{"compound": "Na3PtAu2Sn3", "space_group": "P-62m", "method": "r²SCAN", "magnetic moment [μ_B/atom]": 0.00}
{"compound": "TiNiCu", "space_group": "I4mm", "method": "r²SCAN", "magnetic moment [μ_B/atom]": 0.00}
{"compound": "O4Sb2Zn", "space_group": "Pbcm", "method": "r2SCAN+rVV10", "magnetic moment [μ_B/atom]": 0.00}
{"compound": "Ba2HfSnO6", "space_group": "P4/mmm", "method": "r²SCAN", "magnetic moment [μ_B/atom]": 0.00}
{"compound": "Se13Ta10Te5", "space_group": "Cm", "method": "r2SCAN+rVV10", "magnetic moment [μ_B/atom]": 0.00}
{"compound": "Cs8RaTi2O9", "space_group": "P1", "method": "r²SCAN", "magnetic moment [μ_B/atom]": 0.00}
{"compound": "F7HfNi", "space_group": "P212121", "method": "r2SCAN+rVV10", "remark": "the magnetic order is undecided", "magnetic moment [μ_B/atom]": 0.33}
{"compound": "In11Ga12Sn2P23", "space_group": "P3m1", "method": "HSE", "magnetic moment [μ_B/atom]": 0.00}
{"compound": "Hg4Li8PbSn3Te16", "space_group": "P-4", "method": "r2SCAN+rVV10", "magnetic moment [μ_B/atom]": 0.00}
{"compound": "Hf5LiO39ScZr14", "space_group": "P1", "method": "r²SCAN", "magnetic moment [μ_B/atom]": 0.00}
{"compound": "NaSb2Te2", "space_group": "Immm", "method": "r2SCAN+rVV10", "magnetic moment [μ_B/atom]": 0.00}
{"compound": "Co2AlB2", "space_group": "I41/amd", "method": "r²SCAN", "remark": "the magnetic order is undecided", "magnetic moment [μ_B/atom]": 0.00}
{"compound": "HfHgB", "space_group": "P-3m1", "method": "r2SCAN+rVV10", "magnetic moment [μ_B/atom]": 0.00}
{"compound": "GeMgO3", "space_group": "Pnma", "method": "r2SCAN+rVV10", "magnetic moment [μ_B/atom]": 0.00}
{"compound": "Sc3ON2", "space_group": "P63/mmc", "method": "r²SCAN", "magnetic moment [μ_B/atom]": 0.00}
{"compound": "Cu23O12", "space_group": "P-3m1", "method": "HSE", "magnetic moment [μ_B/atom]": 0.03}
{"compound": "O12Pt2Ru3Zn", "space_group": "P-421m", "method": "r²SCAN", "magnetic moment [μ_B/atom]": 0.00}
{"compound": "NiPt3Si4", "space_group": "Pm", "method": "r²SCAN", "magnetic moment [μ_B/atom]": 0.00}
{"compound": "perovskite BiInO3", "space_group": "Pna21", "method": "HSEsol", "magnetic moment [μ_B/atom]": 0.00}
{"compound": "CaZr(AsO4)(PO4)", "space_group": "I-4m2", "method": "r²SCAN", "magnetic moment [μ_B/atom]": 0.00}
{"compound": "Fe6Ge6Li", "space_group": "Immm", "method": "r²SCAN", "magnetic moment [μ_B/atom]": 0.00}
{"compound": "Cu2NaO6Rb9", "space_group": "C2/m", "method": "r2SCAN+rVV10", "magnetic moment [μ_B/atom]": 0.00}
{"compound": "INd2Zn2", "space_group": "P63/mmc", "method": "r2SCAN+rVV10", "remark": "4f moments left out; the magnetic order is undecided", "magnetic moment [μ_B/atom]": 0.17}
{"compound": "Cl3Ga", "space_group": "R-3", "method": "r2SCAN+rVV10", "magnetic moment [μ_B/atom]": 0.00}